crystal & method & remark & result \\
\hline
SiClF$_2$ surface species on a Mo$_5$Si$_3$(110) slab with silicon termination & rev-vdW-DF2 & - & shortest bond from adsorbate Si to surface Mo 2.46 Å; shortest bond from adsorbate Cl to surface Mo 2.66 Å; longest F-Si bond length within the adsorbate 1.62 Å; Si-Cl bond length within the adsorbate 2.17 Å \\
SiH2Br adsorbed on Mo(111) & rev-vdW-DF2 & some starts fell apart, so it may be short-lived & shortest bond from adsorbate Si to surface Mo 2.42 Å; shortest bond from adsorbate H to surface Mo 1.97 Å; shortest bond from adsorbate Br to surface Mo 2.66 Å; longest Si-H bond length within the adsorbate 1.61 Å; Si-Br bond length within the adsorbate 2.49 Å \\
SiF$_2$ surface species on a Mo$_3$Si(110) slab with silicon termination & rev-vdW-DF2 & - & shortest bond from adsorbate Si to surface Mo 2.43 Å; shortest bond from adsorbate Si to surface Si 2.50 Å; F-Si bond length within the adsorbate 1.62 Å \\
SiClF adsorbed on Mo/Si-terminated tetragonal MoSi2(110) & rev-vdW-DF2 & - & shortest bond from adsorbate Si to surface Mo 2.37 Å; F-Si bond length within the adsorbate 1.62 Å; Si-Cl bond length within the adsorbate 2.09 Å \\